First-principles data

GGA-PBEsol gives Cu2SiSeTe2 in Cmc21 a volume of 23.6 Å³/atom.

DFT-LDA gives In₃GaSe₂S₂ in Cm (pressure: 1.5 GPa) a volume of 21.9 Å³/atom.